{"formula": "TaN/o-Hf₀.₅Zr₀.₅O₂/TaN stack in short circuit ((001)-oriented Pca2_1 film, Ta-terminated (111) electrodes)", "case": "8 cation planes thick, ordered alloy, rock-salt TaN strained to fit the film, abrupt single-domain model, polarization counted from cubic fluorite, with 1/2 O removed and 1/2 N added for each outermost cation at its top interface, polarized away from the top interface", "xc": "PBEsol on r²SCAN+rVV10 geometries", "remark": "not checked against measurements; an electrode reconstructed; an electrode reconstructed in the reference capacitor", "ΔΦBn (top interface, vs. stoichiometric interface) [eV]": 0.33}
{"formula": "wurtzite Al₀.₆₇Sc₀.₃₃N(0001) film sandwiched between two Mo(110) electrodes under short-circuit boundary conditions", "case": "8 cation planes thick, ordered alloy with zigzag chains of the rarer cation, bcc Mo strained to fit the film, single domain, with Mg in place of all the outermost cations at its top interface, polarized away from the top interface", "xc": "RPBE on r²SCAN+rVV10 geometries", "remark": "not checked against measurements", "ΔΦBn (top interface, vs. stoichiometric interface) [eV]": 0.52}
{"formula": "TiN/o-Hf₀.₅Zr₀.₅O₂/TiN stack in short circuit ((001)-oriented Pca2_1 film, Ti-terminated (111) electrodes)", "case": "8 cation planes thick, ordered alloy, rock-salt TiN strained to fit the film, abrupt single-domain model, polarization counted from cubic fluorite, with Ti in place of all the outermost cations at its top interface, polarized toward the top interface", "xc": "TASK on r²SCAN+rVV10 geometries", "remark": "not checked against measurements; sensitive to spin; electrons in the film probably pin an interface's barrier; the film became distorted at an interface; the reference film became distorted at an interface", "ΔΦBn (top interface, vs. stoichiometric interface) [eV]": 0.19}
{"formula": "shorted FeCAP made of (001)-oriented Pca21 Hf₀.₅Zr₀.₅O₂ and W(110) electrodes", "case": "8 cation planes thick, ordered alloy, bcc W strained to fit the film, abrupt single-domain model, polarization counted from cubic fluorite, with 1/2 O added and 1/2 H added for each outermost cation at its top interface, polarized toward the top interface", "xc": "LDA on r²SCAN+rVV10 geometries", "remark": "not checked against measurements", "ΔΦBn (top interface, vs. stoichiometric interface) [eV]": -0.29}
{"formula": "polar orthorhombic Hf₀.₅Zr₀.₅O₂(001) thin film (space group Pca2_1) with silicon-terminated CoSi₂(001) top and bottom electrodes shorted together", "case": "8 cation planes thick, ordered alloy, fluorite-type CoSi2 strained to fit the film, abrupt single-domain model, polarization counted from cubic fluorite, with 1 O removed for each outermost cation at its top interface, polarized away from the top interface", "xc": "LDA on r²SCAN+rVV10 geometries", "remark": "not checked against measurements; the electrode is strained by up to 5.1%", "ΔΦBn (top interface, vs. stoichiometric interface) [eV]": -0.04}
{"formula": "TiN/o-ZrO₂/TiN stack in short circuit ((001)-oriented Pca2_1 film, Ti-terminated (111) electrodes)", "case": "8 cation planes thick, rock-salt TiN strained to fit the film, abrupt single-domain model, polarization counted from cubic fluorite, with 1/2 O removed for each outermost cation at its top interface, polarized away from the top interface", "xc": "PBEsol on r²SCAN+rVV10 geometries", "remark": "not checked against measurements; a band edge is near the Fermi level in r2SCAN+rVV10, so carriers may spill into the film in the reference capacitor; electrons in the film probably pin an interface's barrier in the reference capacitor", "ΔΦBn (top interface, vs. stoichiometric interface) [eV]": -0.01}